{"compound": "4H-SiC", "system": "complex of F at an interstitial site and vanadium replacing Si, 4H polytype, charge +1, spin 1/2, on the quasi-cubic site of Si, about C1 symmetry, nucleus: C with 3 Si at 1.85 to 1.87 Å and 1 V at 1.96 Å, 1.96 Å from the atom with the most spin", "method": "DD-PBE0 on HSE06 geometries", "isotropic ¹³C hyperfine coupling a [MHz]": -11.7, "axial ¹³C hyperfine coupling b (A∥ = a + 2b) [MHz]": 2.00, "net spin on the atom (in its Voronoi cell) [electrons]": -0.005}